* Ge(110), with one H on each top Ge atom, after adsorbing 4.4 HF per nm², 1.36 nm² cell: r2SCAN+rVV10 (remark: a rebuilt layer, which a real surface needn't reach) mean q$_{Bader}$(Ge) before modification, lifted surface Ge bonded to 1 added H atoms 0.31 e, mean q$_{Bader}$(Ge) after modification, lifted surface Ge bonded to 1 added H atoms 1.00 e
* reaction Pt(CH$_2$CHCH$_2$)$_2$* + O* → Pt(CH$_2$CHCH$_2$)* + CH$_2$CH(CH$_2$)O* on the Pt(111) surface: r2SCAN+rVV10//rev-vdW-DF2 (remark: the same calculation in rev-vdW-DF2 missed its lab check; a much lower path may exist; only an estimate, as no saddle converged) E$_{TS}$ − E$_{IS}$, with the reactants adsorbed separately as the initial state 2.61 eV
* CoSi$_2$ (cobalt disilicide) (Fm$\bar{3}$m), freestanding 1.24 nm (100) film, 9-atomic-layer slab, Si termination on both surfaces, ordered O overlayer adsorbed on the upper one at a coverage of 7.1 atoms/nm², 300 K, current ∥ [001]: RPBE on rescaled r2SCAN geometries (remark: not checked against measurements) Sharvin conductance per width G$_{Sh}$/W at a Fermi-level offset of -0.2 eV 10.0 G₀/nm, Sharvin conductance per width G$_{Sh}$/W at a Fermi-level offset of -0.1 eV 9.38 G₀/nm, Sharvin conductance per width G$_{Sh}$/W at a Fermi-level offset of +0.1 eV 8.52 G₀/nm, Sharvin conductance per width G$_{Sh}$/W at a Fermi-level offset of +0.2 eV 8.23 G₀/nm
* Zn$_4$SeS$_3$ (P$\bar{4}$3m), substitutional Sn impurity at the Se site, ordered structure, atoms exchanged with the bulk elements: rev-vdW-DF2 with HSE06 band edges (remark: not checked against measurements) defect formation enthalpy with the Fermi energy at midgap 4.21 eV, stable charge state q at midgap E$_F$ 0.00 e
* monoclinic (P21/c) Hf0.5Zr0.5O2 with Sr on 6.25% of the cation sites and compensating vacancies on 3.12% of the O sites, clamped to the polar phase's (001) plane at +2% biaxial strain, in its own lowest orientation, one quasi-random Hf15Zr15Sr2O62 cell: DFT (LDA) (remark: not checked against measurements) relative energy with respect to the ferroelectric Pca2_1 film -41.9 meV per formula unit
* amorphous In-Ga-Zn oxide (In:Ga:Zn = 2:1:3), nearest metal to an H on metal at an O vacancy holding one H (charge +1): DFT-r2SCAN (remark: such values missed their lab check, which had only other elements; a learned potential made the glass; some sites include a lasting rearrangement of the glass) mean magnitude of the ¹¹⁵In quadrupolar coupling constant C_Q over 7 sites where that atom is In 221 MHz, ¹¹⁵In quadrupole coupling e²qQ/h (C_Q), smallest magnitude among 7 sites occupied by In 104 MHz, ¹¹⁵In nuclear quadrupole coupling constant C_Q (absolute value, maximum over 7 indium sites) 414 MHz, SD (1σ) of abs(C_Q) for ¹¹⁵In over 7 In sites 100 MHz, average absolute quadrupolar coupling constant C_Q of In-115, 4 sites bonded to 4 O and 1 H 281 MHz, average absolute quadrupolar coupling constant C_Q of In-115, 3 sites bonded to 5 O and 1 H 142 MHz
* gas-phase reaction HN(CH3)2 + SiCl(OSiH3)3 → HCl + Si(OSiH3)3(N(CH3)2), second reactant: a molecular model of a chloride; surface modeled: silica: transition-state theory with Eckart tunneling on PBE0-D3(BJ)//ωB97X-D3(BJ) (remark: not checked against measurements; overstated, as the saddle lies below the reactants) log10 of the high-pressure-limit rate constant (cm³ molecule⁻¹ s⁻¹) at 100 °C -17.9, log10 of the high-pressure-limit rate constant (cm³ molecule⁻¹ s⁻¹) at 200 °C -17.5, log10 of the high-pressure-limit rate constant (cm³ molecule⁻¹ s⁻¹) at 300 °C -17.3, log10 of the high-pressure-limit rate constant (cm³ molecule⁻¹ s⁻¹) at 400 °C -17.0
* amorphous Ga-Zn oxide (Ga:Zn = 1:2), O atom (of a hydroxyl; neighbours Ga at 1.94 Å (which has 4 O), Zn at 2.04 Å (4 O), Zn at 2.18 Å (2 O); H at 1.005 Å; 1.01 Å from the defect) at interstitial H (charge -1; as a hydroxyl; nearest metals Ga at 2.5 Å, Zn at 2.6 Å, Zn at 2.7 Å, Zn at 2.8 Å and Ga at 2.8 Å): r2SCAN ΔSCF (remark: a learned potential made the glass; metals trap two of the electrons, and in HSE06 such forms are almost never as stable as charge +1; without the cell's charged background, about 0.2 eV higher per unit of positive charge) O 1s chemical shift in binding energy, referenced to the average of all O sites in the defect-free film 1.48 eV